Simulation summary

We ran PET-OMat-S (machine-learned potential) on Fe4Co3Pt2 in Imm2 and found that its lowest optical phonon at the zone centre (negative if imaginary) is 92.90 cm⁻¹. When FeZn12 in Im-3 is calculated with DFT-PBEsol, the lowest optical phonon at the zone centre (negative if imaginary) is 71.37 cm⁻¹. When V2Mn3CoPb2 in R3m is calculated with DFT-PBEsol, the lowest optical phonon at the zone centre (negative if imaginary) is 78.47 cm⁻¹. We ran BEEF-vdW on RaPdCl6 in R-3m and found that its lowest optical phonon at the zone centre (negative if imaginary) is -34.81 cm⁻¹. We ran PET-OMat-S (machine-learned potential) on Co2Pt2Ni7 in C2/m and found that its lowest optical phonon at the zone centre (negative if imaginary) is 88.42 cm⁻¹. When Sc4PtCo2Ga in R-3m is calculated with DFT-PBEsol, the lowest optical phonon at the zone centre (negative if imaginary) is 84.61 cm⁻¹. We ran PET-OMat-S (machine-learned potential) on La2Ni4GaAl3 in P-4m2 and found that its lowest optical phonon at the zone centre (negative if imaginary) is 15.39 cm⁻¹. We ran MACE-MPA-0 (machine-learned potential) on PbMgSe2 in P4/mmm and found that its lowest optical phonon at the zone centre (negative if imaginary) is -118.5 cm⁻¹.